First-principles data

crystal	space group	system	functional	density of states within about 0.4 eV of the Fermi level [states/eV per atom]
ordered HfS0.5Se0.5Te	#156	30% unlike-species pairs, P3m1 ordering	optB88-vdW	0.227